Q: What does r²SCAN+rVV10 give for rhombohedral RbLaO2 (0001) on a hexagonal BN (0001) substrate?
A: The work of separation is 0.183 J/m2, the d_min (film–substrate) is 3.41 Å and the dipole-induced potential shift at the interface is -0.0987 eV.

Task: estimate the GW (G0W0@r²SCAN) result for AlOF [Pnma].
Answer: theoretical band-gap energy 9.6 eV

Q: What does r²SCAN+rVV10 give for hexagonal InGaO3 (0001) on a hexagonal WSe2 (0001) substrate?
A: The work of separation is 0.293 J/m2, the d_min (film–substrate) is 3.21 Å and the dipole-induced potential shift at the interface is -0.734 eV.

Task: estimate the r²SCAN+rVV10 result for Pmmn TaNi3(010) on Fm-3m HfO2(111) (remark: this method failed a lab check: work of separation).
Answer: work of separation 2.11 J/m2